| Compound | Case | Theory | d(La–C) [Å] |
|---|---|---|---|
| gaseous LaMe | name: methyllanthanum | ωB97X-D3(BJ) | 2.402 |